[DFT-HSE06] TaNb2Ni2Al7 [Cm], at 16 GPa: DOS within ~0.4 eV of E_F = 0.346 states/eV per atom
[r2SCAN+rVV10] tetragonal ordered Zr0.5Ti0.5PdSi [I-4, no. 82]: DOS within ~0.4 eV of E_F = 0.715 states/eV per atom
[HSE06+D3(BJ)] W3TaS2Se4Te2 [P3m1], P3m1 order with 0% unlike pairs: DOS within ~0.4 eV of E_F = 0.235 states/eV per atom
[DFT-r2SCAN] tetragonal Ti2FeCo9 [P4/mmm, no. 123] (remark: doubtful): DOS within ~0.4 eV of E_F = 0.719 states/eV per atom, spin polarisation of the electronic states near the Fermi level = -75.14 %, Voigt–Reuss–Hill shear modulus = 73.41 GPa, Hill-averaged Young's modulus = 196.0 GPa, stiffness matrix element C11 = 232.8 GPa, stiffness matrix element C12 = 168.5 GPa
[WC] cubic Zr4Ir7Ge6 [Im-3m, no. 229]: DOS within ~0.4 eV of E_F = 0.309 states/eV per atom
[DFT-PBEsol] NbPtGe [Pnma]: DOS within ~0.4 eV of E_F = 0.642 states/eV per atom, Voigt–Reuss–Hill shear modulus = 65.19 GPa, Hill-averaged Young's modulus = 177.6 GPa, Poisson's ratio (Voigt–Reuss–Hill average) = 0.363, polycrystalline P-wave velocity = 4.882 km s⁻¹, isotropic aggregate V_S = 2.267 km s⁻¹
[PBEsol+SOC] cubic Zr4Ni5Ag3Sn4 [P-43m, no. 215]: DOS within ~0.4 eV of E_F = 0.388 states/eV per atom
[DFT-r2SCAN] tetragonal MnCo2Al [P4/mmm, no. 123] (remark: doubtful: the average over energy may be far from the value at the Fermi level itself, and can even change the other way): DOS within ~0.4 eV of E_F = 0.652 states/eV per atom
[DFT-r2SCAN] Mn6Fe3Co2Ni [Cm]: DOS within ~0.4 eV of E_F = 1.270 states/eV per atom
[DFT-r2SCAN] Mn2Ag2AsS6 [C2/m], spins ferromagnetic: DOS within ~0.4 eV of E_F = 0.372 states/eV per atom, spin polarisation of the electronic states near the Fermi level = 45.11 %, largest atomic spin magnetic moment = 3.323 μB
[DFT-r2SCAN] monoclinic YIrAgAl5 [C2/m, no. 12], +1% [010] uniaxial strain: DOS within ~0.4 eV of E_F = 0.311 states/eV per atom, E(ε) − E(0) = 0.721 meV/atom, uniaxial stress (tension positive) = 1.159 GPa
[GFN1-xTB (tight binding)] HfZrMo2S4Se4 [C2/m] (remark: doubtful: it relaxed to a cell whose proportions differ from the given one's by over 8%): DOS within ~0.4 eV of E_F = 0.428 states/eV per atom